Calculated properties

HSE06 hybrid DFT run on α-calcium fluoride, K_i defect (remark: the guest may have taken a host atom's site; this charge state isn't settled) finished: distance from the K atom to its nearest neighbour, F (charge -1) = 2.40 Å